Computed values

Task: estimate the PBEsol ΔSCF on r2SCAN+rVV10 geometries result for a C atom (bonded to 2 H, N and C; C-N 1.46 Å, C-C 1.53 Å; one of 3 alike) of intact adsorbed Hf(NEtMe)4 on fluorinated (-111) surface of monoclinic HfO₂ with 18.3 F atoms per nm² (coverage 0.76 per nm²) (remark: not checked against measurements; the surface is metastable, as it has a lower form; a bond of the surface opens).
Answer: core-level C 1s binding-energy shift (relative to C bonded to 2 H, N and C in gaseous Hf(NEtMe)4) 0.80 eV

Task: estimate the PBEsol ΔSCF on r2SCAN+rVV10 geometries result for a C atom (in C13H17HfO; bonded to 3 H and O) of reacted Hf(MeCp)2Me(OMe) (split into C13H17HfO (on O) and CH3 (on Cu)) on clean Cu₂O(111) slab (coverage 0.81 per nm²) (remark: not checked against measurements; another termination may be more stable; the surface is metastable, as it has a lower form; includes a rearrangement of the slab; other products may be lower).
Answer: core-level C 1s binding-energy shift (relative to C bonded to 3 H and O in gaseous Hf(MeCp)2Me(OMe)) -0.41 eV

Q: What does r2SCAN ΔSCF on r2SCAN+rVV10 geometries give for a C atom (in C2H5; bonded to 3 H and C) of reacted ZnEt2 (split into C2H5Zn (on Ga and O) and C2H5 (on Ga)) on clean β-Ga₂O₃(010) surface (coverage 0.73 per nm²) (remark: not checked against measurements; the surface is metastable, as it has a lower form; other products may be lower)?
A: The core-level C 1s binding-energy shift (relative to C bonded to 3 H and C in gaseous ZnEt2) is 0.22 eV, the initial-state part of the C 1s shift (relative to C bonded to 3 H and C in gaseous ZnEt2) is 1.64 eV and the final-state (screening) part of the C 1s shift (relative to C bonded to 3 H and C in gaseous ZnEt2) is -1.42 eV.

Q: What does r2SCAN ΔSCF on r2SCAN+rVV10 geometries give for a C atom (in C8H25HfN4; bonded to 3 H and N; C-N 1.44 Å; one of 6 alike) of reacted Hf(NMe2)4 (turned into C8H25HfN4 (with H from the slab, on O)) on OH/NH-terminated β-Si₃N₄(0001) with 6.0 OH nm⁻² and 6.0 NH nm⁻² (coverage 0.67 per nm²) (remark: not checked against measurements; the surface is metastable, as it has a lower form; other products may be lower)?
A: The core-level C 1s binding-energy shift (relative to C bonded to 3 H and N in gaseous Hf(NMe2)4, a mean over 8 such atoms) is -0.22 eV, the initial-state part of the C 1s shift (relative to C bonded to 3 H and N in gaseous Hf(NMe2)4, a mean over 8 such atoms) is 0.57 eV and the final-state (screening) part of the C 1s shift (relative to C bonded to 3 H and N in gaseous Hf(NMe2)4, a mean over 8 such atoms) is -0.79 eV.

Q: What does r2SCAN ΔSCF on r2SCAN+rVV10 geometries give for a C atom (in C11H24N3Zr; bonded to 3 H and N; C-N 1.44 Å; one of 2 alike) of reacted ZrCp(NMe2)3 (turned into C11H24N3Zr (with H from the slab, on O)) on amorphous SiO2 with 4.1 OH per nm² (coverage 0.69 per nm²) (remark: not checked against measurements; one small patch, and a learned potential made the glass; the surface is metastable, as it has a lower form; other products may be lower)?
A: The core-level C 1s binding-energy shift (relative to C bonded to 3 H and N in gaseous ZrCp(NMe2)3) is -0.41 eV and the initial-state part of the C 1s shift (relative to C bonded to 3 H and N in gaseous ZrCp(NMe2)3) is 0.10 eV.

Q: What does PBEsol ΔSCF on r2SCAN+rVV10 geometries give for a C atom (in C5H2F6O2; bonded to 2 C and O) of reacted hexafluoroacetylacetone (enol) (turned into C5H3F6O3 (with OH from the slab, on Ge)) on Ge(100)(2×1) with 0.5 ML OH and 0.5 ML H paired on each dimer, with OH confined to one side of the row (coverage 0.78 per nm²) (remark: not checked against measurements; other products may be lower; less sure, as electrons probably drifted into a level that the hole pulls down)?
A: The core-level C 1s binding-energy shift (relative to C bonded to O and 2 C in gaseous Hhfac, 1.31, 1.36 and 1.52 Å from its heavy neighbours) is -2.55 eV.

Task: estimate the PBEsol ΔSCF on r2SCAN+rVV10 geometries result for a C atom (bonded to 3 F and C; one of 2 alike) of intact adsorbed hexafluoroacetylacetone (enol) on La₂O₃(0001) (hexagonal, hydroxylated, 10.0 OH/nm²) (coverage 0.83 per nm²) (remark: not checked against measurements; one of several forms of this termination; the surface is metastable, as it has a lower form; a bond of the surface opens; a little less sure, as it converged slowly).
Answer: core-level C 1s binding-energy shift (relative to C bonded to 3 F and C in gaseous Hhfac, a mean over 2 such atoms) -3.20 eV

Task: estimate the PBEsol ΔSCF on r2SCAN+rVV10 geometries result for a C atom (bonded to 3 H and C; C-C 1.53 Å; one of 3 alike) of intact adsorbed Hf(NEtMe)4 on half-monolayer (2×1) phase of O in triply coordinated sites on Mo(110) (coverage 0.55 per nm²) (remark: not checked against measurements; at best metastable, as a reacted form is lower).
Answer: core-level C 1s binding-energy shift (relative to C bonded to 3 H and C in gaseous Hf(NEtMe)4, after adding the adsorbate-free surface's work function) -0.36 eV

Task: estimate the HSE06 ΔSCF on r2SCAN+rVV10 geometries result for a C atom (in C2CoO2; bonded to O and Co; one of 2 alike) of the adsorbed product of the step O-H* + CoCp(CO)2 → O-Co(CO)2* + CpH on hydroxylated (0001) surface of α-Al₂O₃ with a bridging OH density of 15.3 nm⁻² (coverage 0.73 per nm²) (remark: not checked against measurements; the product may have lower forms; less sure, as electrons probably drifted into a level that the hole pulls down).
Answer: core-level C 1s binding-energy shift (relative to C bonded to O and Co in gaseous CoCp(CO)2) -1.21 eV

Q: What does PBEsol ΔSCF on r2SCAN+rVV10 geometries give for a C atom (in C6H14N; bonded to 3 H and C; one of 4 alike) of the adsorbed product of the step SiH3(NiPr2) → SiH3* + NiPr2* on clean TiN(100) slab (coverage 0.86 per nm²) (remark: not checked against measurements; the product may have lower forms; the hole is probably overscreened in this small cell)?
A: The core-level C 1s binding-energy shift (relative to C bonded to 3 H and C in gaseous SiH3(NiPr2), after adding the adsorbate-free surface's work function) is -2.23 eV.

Q: What does PBEsol ΔSCF on r2SCAN+rVV10 geometries give for a C atom (bonded to F and 2 C; one of 2 alike) of intact adsorbed hexafluorobutadiene on pristine Si₀.₅Ge₀.₅(100) with buckled dimers in a p(2×2) arrangement (coverage 0.82 per nm²) (remark: not checked against measurements; one random arrangement of the alloy; less sure, as electrons probably drifted into a level that the hole pulls down)?
A: The core-level C 1s binding-energy shift (relative to C bonded to 2 C and F in gaseous C4F6) is -2.25 eV.

Task: estimate the PBEsol ΔSCF on r2SCAN+rVV10 geometries result for a C atom (bonded to H and 2 O) of intact adsorbed HCOOH on bare Cu(100) surface (coverage 0.99 per nm²) (remark: not checked against measurements).
Answer: core-level C 1s binding-energy shift (relative to C bonded to H and 2 O in gaseous HCOOH, after adding the adsorbate-free surface's work function) -3.38 eV

Q: What does HSE06 ΔSCF on r2SCAN+rVV10 geometries give for a C atom (in C4H10AlO; bonded to 3 H and Al) of the adsorbed product of the step O-H* + AlMe2(OiPr) → O-AlMe(OiPr)* + CH4 on (0001)-oriented wurtzite-phase ZnO, surface-hydroxylated to 5.6 bridging OH groups/nm² (coverage 0.92 per nm²) (remark: not checked against measurements; the slab has an unscreened polarization field; the product may have lower forms)?
A: The core-level C 1s binding-energy shift (relative to C bonded to 3 H and Al in gaseous AlMe2(OiPr)) is -2.93 eV.

Q: What does HSE06 ΔSCF on r2SCAN+rVV10 geometries give for a C atom (in C3H9Si; bonded to 3 H and Si; C-Si 1.87 Å; one of 2 alike) of reacted SiMe3Cl (split into C3H9Si (on O) and Cl (on Y)) on hydroxylated bixbyite Y2O3(111), with 3.1 bridging OH per nm² (coverage 0.52 per nm²) (remark: not checked against measurements; other products may be lower)?
A: The core-level C 1s binding-energy shift (relative to C bonded to 3 H and Si in gaseous SiMe3Cl) is -1.94 eV.

Q: What does RPBE ΔSCF on r2SCAN+rVV10 geometries give for a C atom (bonded to 3 H and N; C-N 1.47 Å; one of 3 alike) of intact adsorbed W(NtBu)2(NMe2)2 on bare, unpassivated (001) surface of the C54 polymorph of TiSi₂ (coverage 0.64 per nm²) (remark: not checked against measurements; the thin slab distorts; the surface is metastable, as it has a lower form; partly dissociated, with a bond stretched by over 18%; a bond of the surface opens)?
A: The core-level C 1s binding-energy shift (relative to C bonded to 3 H and N in gaseous W(NtBu)2(NMe2)2, after adding the adsorbate-free surface's work function) is -1.96 eV.

Task: estimate the RPBE ΔSCF on r2SCAN+rVV10 geometries result for a C atom (bonded to 3 H and C; one of 3 alike) of intact adsorbed GaEt3 on bare W(110) surface (coverage 0.88 per nm²) (remark: not checked against measurements; at best metastable, as a reacted form is lower).
Answer: core-level C 1s binding-energy shift (relative to C bonded to 3 H and C in gaseous GaEt3, after adding the adsorbate-free surface's work function) -1.03 eV

Q: What does r2SCAN ΔSCF on r2SCAN+rVV10 geometries give for a C atom (in C6H17HfN2O; bonded to 2 H, N and C; one of 2 alike) of the adsorbed product of the step O-Hf(NEtMe)3* + H2O → O-Hf(NEtMe)2(OH)* + HNEtMe (earlier: Hf(NEtMe)4 binds at O-H and loses NEtMe as HNEtMe) on hydroxylated (001) surface of monoclinic ZrO₂ with 7.5 bridging OH groups per nm² (coverage 0.93 per nm²) (remark: not checked against measurements; the product may have lower forms)?
A: The core-level C 1s binding-energy shift (relative to C bonded to 2 H, N and C in gaseous Hf(NEtMe)4) is -0.60 eV, the initial-state part of the C 1s shift (relative to C bonded to 2 H, N and C in gaseous Hf(NEtMe)4) is 0.31 eV and the final-state (screening) part of the C 1s shift (relative to C bonded to 2 H, N and C in gaseous Hf(NEtMe)4) is -0.91 eV.

Task: estimate the PBEsol ΔSCF on r2SCAN geometries result for interstitial C next to interstitial F in 4H-SiC (P63mc) (4H polytype, charge -3, atom: C with 1 C at 1.49 Å and 4 Si at 1.71 to 2.18 Å, part of the defect) (remark: such values missed their lab check).
Answer: core-level C 1s binding-energy shift (relative to the mean over C's sites in the perfect crystal) -2.83 eV

Q: What does r2SCAN ΔSCF on r2SCAN+rVV10 geometries give for a C atom (in C12H33HfN4, which has no bond to the surface; bonded to 3 H and N; C-N 1.45 Å; one of 3 alike) of reacted Hf(NEtMe)4 (turned into C12H33HfN4 (with H from the slab, with no bond to the surface)) on H_fcc/Ru(0001) at θ_H = 1 (coverage 0.63 per nm²) (remark: not checked against measurements; other products may be lower; the hole is probably overscreened in this small cell; a charge-transfer final state, so the main line may lie higher)?
A: The core-level C 1s binding-energy shift (relative to C bonded to 3 H and N in gaseous Hf(NEtMe)4, a mean over 4 such atoms, after adding the adsorbate-free surface's work function) is 1.36 eV and the final-state (screening) part of the C 1s shift (relative to C bonded to 3 H and N in gaseous Hf(NEtMe)4, a mean over 4 such atoms, after adding the adsorbate-free surface's work function) is -0.65 eV.

Task: estimate the HSE06 ΔSCF on r2SCAN geometries result for a beryllium substitutional neighboring a beryllium substitutional (Be_C–Be_C) in diamond (carbon) (charge -2, atom: C with 3 C at 1.51 to 1.53 Å and 1 Be at 1.60 Å, 1.6 Å from the defect) (remark: such values missed their lab check; one k-point can split like atoms by about 0.3 eV).
Answer: core-level C 1s binding-energy shift (relative to the perfect crystal) -3.75 eV

Task: estimate the PBEsol ΔSCF on r2SCAN+rVV10 geometries result for a C atom (in C2H3O; bonded to 3 H and C) of reacted acetic acid (split into C2H3O (on Ti) and OH (on Ti)) on bare Ti(0001) surface (coverage 0.84 per nm²) (remark: not checked against measurements; other products may be lower).
Answer: core-level C 1s binding-energy shift (relative to C bonded to 3 H and C in gaseous AcOH, after adding the adsorbate-free surface's work function) -2.04 eV

Task: estimate the PBEsol ΔSCF on r2SCAN+rVV10 geometries result for a C atom (bonded to 3 H and C) of intact adsorbed MeCHO on hydroxylated anatase TiO2(001), with 4.7 terminal OH per nm² (coverage 0.78 per nm²) (remark: not checked against measurements; the real surface's full reconstruction is left out; at best metastable, as a reacted form is lower).
Answer: core-level C 1s binding-energy shift (relative to C bonded to 3 H and C in gaseous MeCHO) -0.32 eV

Task: estimate the RPBE ΔSCF on r2SCAN+rVV10 geometries result for a C atom (in C2H6Al; bonded to 3 H and Al; one of 2 alike) of the adsorbed product of the step AlMe3 → AlMe2* + Me* on bare Co(0001) surface (coverage 1.19 per nm²) (remark: not checked against measurements; the product may have lower forms).
Answer: core-level C 1s binding-energy shift (relative to C bonded to 3 H and Al in gaseous AlMe3, after adding the adsorbate-free surface's work function) -1.56 eV

Task: estimate the r2SCAN ΔSCF on r2SCAN+rVV10 geometries result for a C atom (bonded to H, N and C, and to Ta of the surface; C-N 1.45 Å, C-C 1.50 Å, C-surface Ta 2.35 Å) of intact adsorbed pyridine on bare Ta(110) (coverage 0.81 per nm²) (remark: not checked against measurements).
Answer: core-level C 1s binding-energy shift (relative to C bonded to H, N and C in gaseous pyridine, after adding the adsorbate-free surface's work function) -1.82 eV, initial-state part of the C 1s shift (relative to C bonded to H, N and C in gaseous pyridine, after adding the adsorbate-free surface's work function) 1.22 eV and final-state (screening) part of the C 1s shift (relative to C bonded to H, N and C in gaseous pyridine, after adding the adsorbate-free surface's work function) -3.04 eV